With transition-state theory on r2SCAN+rVV10, we obtain for the reaction [C4H8O]* + Ru(dmbd)(CO)3 → [C4H8O]Ru(dmbd)(CO)2* + CO (Ru(dmbd)(CO)3 = tricarbonyl(2,3-dimethylbutadiene)ruthenium) at a full inhibitor layer of butanal (bound by butanal → C4H8O*; 0.9 per nm²) on amorphous Si3N4 film surface with NH2 and NH site densities of 4.3 and 4.3 nm⁻², respectively (lateral cell area 1.16 nm², under 10 Pa of gas) (remark: not checked against measurements; a spectator ligand has slipped on or left its metal; its edge-sharing tetrahedra may be unusually reactive; no saddle was found; one patch of a glass that a learned potential made; the products lie above the transition state; the slab has a lower form; with estimated vibrations) a log10 of the net turnover frequency in s⁻¹ at 150 °C, neglecting competing reactions of -22.9, a log10 of the net turnover frequency in s⁻¹ at 250 °C, neglecting competing reactions of -18.4 and a log10 of the net turnover frequency in s⁻¹ at 350 °C, neglecting competing reactions of -15.4.

Calculations on the reaction O-[C5H13O2Si]* + MoO2Cl2 → O-MoOCl2(O[C5H13O2Si])* at a full inhibitor layer of trimethoxy(propyl)silane (bound by Si(nPr)(OMe)3 + H* → SiC5H13O2* + CH4O; 2.0 per nm²) on amorphous TiO2 surface with an OH density of 4.1 nm⁻² (lateral cell area 1.46 nm², under 10 Pa of gas) with transition-state theory on HSE06-D3(BJ)//r2SCAN+rVV10 (remark: not checked against measurements; an unconfirmed saddle; one patch of a glass that a learned potential made; the product can fall back, so it assumes a further step that takes 1 s; with estimated vibrations) yield a log10 of the net turnover frequency in s⁻¹ at 250 °C, neglecting competing reactions of -8.9, a log10 of the net turnover frequency in s⁻¹ at 400 °C, neglecting competing reactions of -8.7 and a log10 of the net turnover frequency in s⁻¹ at 550 °C, neglecting competing reactions of -9.7.

With transition-state theory on rev-vdW-DF2//r2SCAN+rVV10, we obtain for the reaction SiMe3Cl → SiMe3* + Cl* (SiMe3Cl = chlorotrimethylsilane) on clean Cu(111) (lateral cell area 0.88 nm², under 10 Pa of gas) (remark: this method missed its lab check on sticking probabilities; the product can fall back, so it assumes a further step that takes 1 s) a log10 of the net turnover frequency in s⁻¹ at 150 °C, neglecting competing reactions of -7.1, a log10 of the net turnover frequency in s⁻¹ at 250 °C, neglecting competing reactions of -7.1, a log10 of the net turnover frequency in s⁻¹ at 350 °C, neglecting competing reactions of -7.9 and a log10 of the net turnover frequency in s⁻¹ at 450 °C, neglecting competing reactions of -8.4.

With transition-state theory on optB88-vdW//r2SCAN+rVV10, we obtain for the reaction [C2H3O2]* + MoO2Cl2 → Cl* + [C2H3O2]MoO2Cl* at a full inhibitor layer of acetic acid (bound by AcOH → C2H3O2* + ½ H2; 7.6 per nm²) on bare Ru(0001) (1.57 nm² cell, gas at 10 Pa) (remark: not checked against measurements; a lower path may exist; an unconfirmed saddle; the adsorbed precursor is ionized, so this holds only at about one per cell; the product can fall back, so it assumes a further step that takes 1 s; with estimated vibrations) a log10 of the net turnover frequency in s⁻¹ at 250 °C, neglecting competing reactions of -17.8, a log10 of the net turnover frequency in s⁻¹ at 400 °C, neglecting competing reactions of -16.8 and a log10 of the net turnover frequency in s⁻¹ at 550 °C, neglecting competing reactions of -16.2.